Simulation summary

| compound | case | method | remark | result |
|---|---|---|---|---|
| near-interface O dangling bond bonded to three Hf for a-HfO2 on 1L-MoS2 | 1.4 Å into the amorphous HfO2 from interface 2, total charge +1, reaction: O-H + H on an anion → bare O + H2 | HISS | one path at one site in one model; not checked against measurements | energy of the initial state relative to the neutral dangling bond alone, H2 in the gas and a hole at the valence edge of monolayer MoS2 -5.80 eV |
| gas-phase protonolysis of CpRu(CO)2Et by HBr, giving Ru(C2H5)Br(CO)2 and CpH | - | PBE0-D3(BJ)//ωB97X-D3(BJ) | the same calculation in ωB97M-V missed its lab check on transition metals' reaction enthalpies | molar reaction enthalpy ΔrH at T = 298 K 78.2 kJ mol⁻¹ |